Computed values

compound; space group; system; theory; deformation potential Ξ of the conduction band [eV]
strontianite (SrCO3); No. 62; -; strained cells' levels (r2SCAN, without spin-orbit coupling); 1.8
monoclinic Mg2SnGeN4; No. 7; temperature: 900, bands: hse06, carriers: electrons, doping: 19; strained cells' levels (r2SCAN, without spin-orbit coupling); 3.2
monoclinic In5P3S3; No. 8; temperature: 900, bands: hse06, carriers: electrons, doping: 19; strained cells' levels (r2SCAN, without spin-orbit coupling); 4.1
orthorhombic Na2Ga2GeS6; No. 43; -; strained cells' levels (r2SCAN, without spin-orbit coupling); 1.2
rhombohedral Mg4ZnSe5; No. 160; -; strained cells' levels (r2SCAN, without spin-orbit coupling); 3.2
tetragonal Sc2MoO6; No. 136; -; strained cells' levels (r2SCAN, without spin-orbit coupling); 1.1
trigonal Mg5CdO6; No. 164; temperature: 900, bands: hse06, carriers: electrons, doping: 19; strained cells' levels (r2SCAN, without spin-orbit coupling); 3.3
α-Mg2V2O7; -; -; strained cells' levels (r2SCAN, without spin-orbit coupling); 0.3
stannite Cu2HgSiTe4; No. 121; temperature: 900, bands: hse06, carriers: electrons, doping: 19; strained cells' levels (r2SCAN, without spin-orbit coupling); 4.5
monoclinic Zn5In2Te8; No. 5; temperature: 900, bands: hse06, carriers: electrons, doping: 19; strained cells' levels (r2SCAN, without spin-orbit coupling); 4.5
Mo2TeSe3; Pbcm; temperature: 300, bands: hse06, carriers: electrons, doping: 19; strained cells' levels (r2SCAN, without spin-orbit coupling); 1.6
MgSiAsP; I212121; -; strained cells' levels (r2SCAN, without spin-orbit coupling); 3.2
LaSb3S6; P21/m; -; strained cells' levels (r2SCAN, without spin-orbit coupling); 3.0
triclinic Y4Zr3O12; No. 2; -; strained cells' levels (r2SCAN, without spin-orbit coupling); 0.8
wurtzite-stannite Cu2MgSiSe4; -; -; strained cells' levels (r2SCAN, without spin-orbit coupling); 5.9
monoclinic Bi2OS2; No. 12; -; strained cells' levels (r2SCAN, without spin-orbit coupling); 2.9
NaCl-type CaTe; -; -; strained cells' levels (r2SCAN, without spin-orbit coupling); 3.7
chalcopyrite AgAlS2; -; -; strained cells' levels (r2SCAN, without spin-orbit coupling); 5.1
orthorhombic Zn2BeO3; No. 44; -; strained cells' levels (r2SCAN, without spin-orbit coupling); 4.4
kesterite Cu2BeSnSe4; -; -; strained cells' levels (r2SCAN, without spin-orbit coupling); 4.5
tetragonal CuMg2GaSe4; No. 82; temperature: 600, bands: hse06, carriers: electrons, doping: 19; strained cells' levels (r2SCAN, without spin-orbit coupling); 4.5
tetragonal In2SbP; No. 122; -; strained cells' levels (r2SCAN, without spin-orbit coupling); 6.8
arsenopyrite-type RuSbTe; -; -; strained cells' levels (r2SCAN, without spin-orbit coupling); 2.4
La(CN2)F; Cmcm; -; strained cells' levels (r2SCAN, without spin-orbit coupling); 1.6